Simulation summary

| formula | case | theory | remark | adsorption energy (negative if bound) [eV] |
|---|---|---|---|---|
| SiMe2Cl2 adsorbed on amorphous SiO2 with 4.1 OH per nm² | coverage 0.69 per nm², intact | rev-vdW-DF2//r²SCAN+rVV10 | the same calculation in r2SCAN+rVV10 missed its lab check; one small patch, and a learned potential made the glass; the surface is metastable, as it has a lower form | -0.75 |